Task: estimate the binary-encounter-Bethe (BEB) theory on Hartree-Fock orbitals with an ωB97M-V threshold result for gaseous HfH(NMe2)3 (name: tris(dimethylamido)hydridohafnium) (remark: not checked against measurements; Hartree-Fock's electronic state may differ from DFT's).
Answer: Maxwellian electron-impact ionization rate coefficient at Te = 2 eV 8.9e-16 m³/s, Maxwellian electron-impact ionization rate coefficient at Te = 3 eV 6.2e-15 m³/s, Maxwellian electron-impact ionization rate coefficient at Te = 5 eV 3.7e-14 m³/s and Maxwellian electron-impact ionization rate coefficient at Te = 10 eV 1.9e-13 m³/s

Q: What does HSE06 on r²SCAN geometries give for an In atom (neighbours O at 2.13, 2.14, 2.18, 2.25, 2.30 and 2.64 Å; nearest metal Zn at 2.88 Å; 4.76 Å from the defect) at an O vacancy (charge +1; the missing O was bonded to 1 Ga and 2 Zn; nearest metals Zn at 1.8 Å, Ga at 1.9 Å, Zn at 2.3 Å, Zn at 3.5 Å and Zn at 3.6 Å) in amorphous In-Ga-Zn oxide (In:Ga:Zn = 1:1:4) (remark: a learned potential made the glass; this form is never the stable one in HSE06)?
A: The atomic s spin population ρs in the PAW sphere is 0.001 electrons, the p-projected spin density integrated over the atomic PAW sphere is 0.000 electrons and the on-site d spin population (PAW sphere) is 0.000 electrons.

Q: What does ωB97X-D3(BJ) give for gaseous AlMe3(PH3)⁺ (doublet, cation of: trimethyl(phosphine)aluminium)?
A: The largest C–Al–P bond angle is 107 deg.

Task: estimate the rev-vdW-DF2 result for the reaction Ta((CH3)3CN)(N(CH3)2)(NH)* → Ta((CH3)3CN)(NH)* + N(CH3)2* on N-terminated ε-TaN(10-11) (remark: the saddle has no imaginary mode on a rigid slab; the barrier may be too low, as DFT didn't follow the whole path).
Answer: stretched Ta-N bond length in the TS geometry (bond breaking) 3.93 Å, q_ads(TS), net Bader charge -0.85 e and ΔZPE‡ (forward) 0.00 eV

Task: estimate the r²SCAN+rVV10 result for the reaction O-Ru(C5H5)(CO)2* + H2O → O-Ru(OH)(CO)2* + CpH (co-reactant's ligand exchange; following O-H* + RuCpEt(CO)2 → O-Ru(C5H5)(CO)2* + C2H6; the grafted Ru is bonded to one O of the surface) on α-cristobalite SiO2(101) with single silanols (one OH per surface Si) at 4.9 per nm² (cell cross-section 1.63 nm² parallel to the surface).
Answer: Ru-O bond length of the newly formed bond in the product 1.93 Å

Q: What does RPBE//rev-vdW-DF2 give for the reaction Al(acac)Cl* → Al(acac)* + Cl* on Al-terminated RuAl(100) (acac: acetylacetonate) (remark: this method puts whole depositions too far uphill)?
A: The ΔE_rxn (species adsorbed separately) is 0.56 eV.

Q: What does scalar-relativistic r²SCAN give for a neutral N atom interacting with a neutral Sc atom in vacuum (lowest-energy electronic state found)?
A: The highest occupied one-electron energy level at an internuclear separation of 0.35 Å is -4.31 eV, the highest occupied one-electron energy level at an internuclear separation of 0.4 Å is -2.74 eV, the highest occupied one-electron energy level at an internuclear separation of 0.45 Å is -1.56 eV, the highest occupied one-electron energy level at an internuclear separation of 0.6 Å is -2.62 eV, the highest occupied one-electron energy level at an internuclear separation of 0.7 Å is -2.52 eV and the highest occupied one-electron energy level at an internuclear separation of 0.8 Å is -2.51 eV.

Q: What does LAK on r²SCAN geometries give for an O atom (bonded to 2 In and 2 Zn; 3.25 Å from the defect) at an O vacancy holding one H (charge +1; as H on metal; the missing O was bonded to 2 In and 2 Zn; nearest metals Zn at 2.0 Å, Zn at 2.1 Å, In at 2.1 Å, In at 2.4 Å and Zn at 3.4 Å) in amorphous InZnO_x (In/Zn = 1/2) (remark: such values missed their lab check; a learned potential made the glass)?
A: The ¹⁷O NMR quadrupolar coupling parameter C_Q is -1.16 MHz.

Q: What does PBEsol on HSE06 geometries give for an Al substitutional on Si adjacent to a C substitutional on Si in beta-Si3N4 in P63/m (charge 0, spin 1/2, about C1 symmetry, nucleus: Al with 4 N at 1.81 to 1.93 Å, part of the defect, 3.33 Å from the atom with the most spin)?
A: The e²qQ/h of ²⁷Al is 5.30 MHz and the net unpaired spin inside the atomic Voronoi polyhedron is 0.001 electrons.

Q: What does hybrid DFT (HSE06) give for interstitial H near a-SiO2 on a-InGaZnO4, model 2 (host a-SiO2, depth from interface 2: 0.9 Å, bonded neighbors: 1 O at q = +1, 1 Zn at q = -1) (remark: one site in one model; a metastable level; this method missed its lab check)?
A: The thermodynamic charge-state transition energy (0/-1) measured from the valence band top of amorphous InGaZnO4 is 1.61 eV, the thermodynamic transition level (0/-1), energy below the conduction band minimum of amorphous InGaZnO4 is 1.02 eV, the thermodynamic charge-state transition energy (0/-1) measured from the valence band top of amorphous SiO2 is 2.38 eV and the thermodynamic transition level (0/-1), energy below the conduction band minimum of amorphous SiO2 is 5.09 eV.

Q: What does ωB97M-V//ωB97X-D3(BJ) give for the Nb + F⁻ dissociation channel of gas-phase NbF⁻ (remark: not checked against measurements; a ground state's spin is unsure)?
A: The ΔE of dissociation at 0 K is 3.46 eV.

Task: estimate the HSE06 ΔSCF on r²SCAN geometries result for interstitial O in monoclinic ZrO2 in P21/c (charge 0, on the O site with 3 Zr at 2.05 to 2.16 Å, atom: Zr with 8 O at 2.09 to 2.31 Å, 2.2 Å from the defect) (remark: such values missed their lab check, which had only other elements).
Answer: ΔBE(Zr 3d) vs. defect-free bulk 0.26 eV